Computed values

| formula | symmetry | system | theory | lowest optical phonon at the zone centre (negative if imaginary) [cm⁻¹] |
|---|---|---|---|---|
| TeSe3O | P1 | +2% biaxial strain parallel to (010), zero out-of-plane strain | MACE-MPA-0 (machine-learned potential) | 28.12 |